Formula, Space group, Functional, Result
NaS2TaO7, Cmcm, rev-vdW-DF2, harmonic average of the effective mass of holes over crystal directions 1.201 m0; median of the optical transition energies 7.175 eV
ZrPt2S4Se2, P3m1, HSE06+BSE, median of the optical transition energies 2.626 eV
CrBiS2, R-3m, DFT (LDA), net spin moment 0.00 μB per atom
YInOSe2, P4/nmm, DFT-PBEsol, effective mass of electrons 0.16 m0